DFT results

Crystal	System	Theory	Remark	Result
H₂O on PF₃-precovered Mo(110) (3.6 PF₃/nm²)	1.12 nm² cell	r²SCAN+rVV10//rev-vdW-DF2	the same calculation in rev-vdW-DF2 missed its lab check on clean surfaces	E_ads (negative if bound) -1.09 eV; ΔE_ads relative to the clean surface (positive = weaker adsorption) -0.30 eV
HfCp(NMe2)3 adsorbed on GaN(0001), with NH2 on three in four of the top Ga atoms and NH3 on the rest	coverage 0.95 per nm², intact	r²SCAN+rVV10	not checked against measurements; the slab has an unscreened polarization field	adsorption energy E_ads (negative = exothermic) -0.79 eV
Co(tmeda)Cl2 adsorbed on Si-terminated CoSi2(111) precovered with 8.1 Cl per nm²	1.49 nm² cell, tmeda: tetramethylethylenediamine	r²SCAN+rVV10//rev-vdW-DF2	the same calculation in rev-vdW-DF2 missed its lab check on clean surfaces; the surface itself rearranges	E_ads (negative if bound) -0.91 eV
CH₃CH(CH₃)CH₃ adsorbed on the Al/Cu-terminated (001) surface of η2-CuAl, indexed with b < c < a	-	rev-vdW-DF2	this method missed its lab check	E_ads (negative if bound) -0.40 eV; formation energy w.r.t. CH₄(g) + H₂(g) 1.50 eV
CH₃OH on F-precovered Ru(0001) (11.8 F/nm²)	1.02 nm² cell	optB88-vdW//rev-vdW-DF2	the same calculation in rev-vdW-DF2 missed its lab check on clean surfaces	E_ads (negative if bound) -1.49 eV; ΔE_ads relative to the clean surface (positive = weaker adsorption) -0.70 eV
HBr on α-cristobalite SiO₂(101) with 4.9 Cl/nm²	coverage 0.61 per nm², intact	rev-vdW-DF2//r²SCAN+rVV10	not checked against measurements	adsorption energy E_ads (negative = exothermic) -0.14 eV
Al(CH3CH(CH2)CH3)3 adsorbed on Al/Sc-terminated Al3Sc(111) precovered with 2.0 (MeCp) per nm²	2.03 nm² cell	optB88-vdW//rev-vdW-DF2	the same calculation in rev-vdW-DF2 missed its lab check on clean surfaces	E_ads (negative if bound) -1.65 eV
SiH2(NEt2)2 adsorbed on bare InP(110)	coverage 0.51 per nm², intact	HSE06-D3//r²SCAN+rVV10	the same calculation in r2SCAN+rVV10 missed its lab check	adsorption energy E_ads (negative = exothermic) -1.43 eV
SiH2I2 adsorbed on Si-terminated MnP-type RhSi(011) (axes b < a < c) precovered with 4.4 PF3 per nm²	1.58 nm² cell	RPBE//rev-vdW-DF2	the same calculation in rev-vdW-DF2 missed its lab check on clean surfaces	E_ads (negative if bound) 0.23 eV
CH₃F on Al-terminated NiAl(100)	-	optB88-vdW//rev-vdW-DF2	the same calculation in rev-vdW-DF2 missed its lab check	E_ads (negative if bound) -0.44 eV; formation energy referenced to gas-phase CH₄, HF and H₂ 0.63 eV
Mo(CO)₆ adsorbate on an unpassivated Si₀.₅Ge₀.₅(100) substrate, p(2×2) buckled-dimer reconstruction	coverage 0.82 per nm², intact	HSE06-D3//r²SCAN+rVV10	the same calculation in r2SCAN+rVV10 missed its lab check; one random arrangement of the alloy; at best metastable, as a reacted form is lower in r2SCAN+rVV10	adsorption energy E_ads (negative = exothermic) -0.70 eV
AlCl3 adsorbed on Al-terminated θ-CuAl2(001) precovered with 2.2 Me-amd per nm²	1.83 nm² cell, Me-amd: N,N'-dimethylacetamidinate	RPBE//rev-vdW-DF2	the same calculation in rev-vdW-DF2 missed its lab check on clean surfaces; the layer has a lower arrangement that the search missed	E_ads (negative if bound) -0.71 eV
NO adsorbed on Ir(100)	-	rev-vdW-DF2	this method missed its lab check	E_ads (negative if bound) -2.60 eV; formation energy referenced to gas-phase NH₃, H₂O and H₂ 1.61 eV
HI adsorbed on Si-terminated tetragonal MoSi2(112) precovered with 5.6 I per nm²	1.24 nm² cell	RPBE//rev-vdW-DF2	the same calculation in rev-vdW-DF2 missed its lab check on clean surfaces; the surface itself rearranges; the search may have missed a lower arrangement of the layer	E_ads (negative if bound) 0.09 eV
BF₃/In₀.₅Ga₀.₅As(110) adsorption system with a bare substrate	coverage 0.69 per nm², intact	HSE06-D3//r²SCAN+rVV10	the same calculation in r2SCAN+rVV10 missed its lab check; the alloy is an ordered stand-in	adsorption energy E_ads (negative = exothermic) -0.55 eV
Al(CH₃)I₂ on aluminum-terminated D0₂₃-structured ZrAl₃(110)	-	rev-vdW-DF2	this method missed its lab check; some starts fell apart, so it may be short-lived	E_ads (negative if bound) -2.00 eV; formation energy ΔE_f with respect to solid aluminum and gaseous CH₄, HI and H₂ -3.30 eV
MoF₆ on hydroxylated wurtzite ZnO (101̄0) with 3.0 on-top OH, 3.0 bridging OH and 3.0 co-adsorbed H₂O molecules per nm²	coverage 0.75 per nm², intact	RPBE-D3//r²SCAN+rVV10	not checked against measurements; at best metastable, as a reacted form is lower in r2SCAN+rVV10; a bond of the surface opens	adsorption energy E_ads (negative = exothermic) -1.16 eV
EtSH adsorbed on hydroxylated monoclinic ZrO2(001), with 7.5 bridging OH per nm²	coverage 0.93 per nm², intact	HSE06-D3//r²SCAN+rVV10	not checked against measurements	adsorption energy E_ads (negative = exothermic) -0.94 eV
SiH₂I₂ adsorbed on silicon-terminated IrSi(011) (lattice axes b < a < c) with a precoverage of 8.9 Cl per nm²	1.57 nm² cell	r²SCAN+rVV10//rev-vdW-DF2	the same calculation in rev-vdW-DF2 missed its lab check on clean surfaces; it may split as it lands	E_ads (negative if bound) -0.43 eV
CO adsorbed on fluorinated rutile GeO2(110), with 5.6 terminal F and 5.6 bridging F per nm²	coverage 0.93 per nm², intact	RPBE-D3//r²SCAN+rVV10	not checked against measurements; depends on the slab's thickness	adsorption energy E_ads (negative = exothermic) -0.14 eV
aniline adsorbed on fluorinated hexagonal La2O3(0001), with 15.0 F per nm²	coverage 0.83 per nm², intact	HSE06-D3//r²SCAN+rVV10	not checked against measurements; one of several forms of this termination; the surface is metastable, as it has a lower form	adsorption energy E_ads (negative = exothermic) -1.35 eV
N₂ at the CH₃-terminated Si(111) surface, one CH₃ per topmost Si	coverage 0.87 per nm², intact	HSE06-D3//r²SCAN+rVV10	not checked against measurements	adsorption energy E_ads (negative = exothermic) -0.09 eV
CH₃ adsorbed on Si-terminated NbSi₂(101̄2) with 11.7 × 10¹⁴ atoms/cm² of predeposited Si	1.53 nm² cell	r²SCAN+rVV10//rev-vdW-DF2	the same calculation in rev-vdW-DF2 missed its lab check on clean surfaces; the layer has a lower arrangement that the search missed	E_ads (negative if bound) -2.91 eV; ΔE_ads relative to the clean surface (positive = weaker adsorption) -0.39 eV
Al(CH3)2Cl adsorbed on Al-terminated Al3Ti(110) precovered with 8.6 Br per nm²	1.4 nm² cell	rev-vdW-DF2	this method missed its lab check on clean surfaces; the surface itself rearranges; the layer rearranges into a lower form than its reference; may include a further rebuilding of the surface	E_ads (negative if bound) -0.28 eV
AlH(CH₃)₂ on Al-terminated RuAl(100) with a preadsorbed CH₃ density of 6.5 × 10¹⁴ cm⁻²	1.07 nm² cell	r²SCAN+rVV10//rev-vdW-DF2	the same calculation in rev-vdW-DF2 missed its lab check on clean surfaces	E_ads (negative if bound) -1.59 eV; ΔE_ads relative to the clean surface (positive = weaker adsorption) 0.65 eV